LAK gives Hg2Zn3MgS5Se (#8) (remark: doubtful: it includes the strain energy of another functional's geometry) an energy of mixing from MgZn5S5Se and MgHg5S5Se in the Cm structure of 18.53 meV/atom.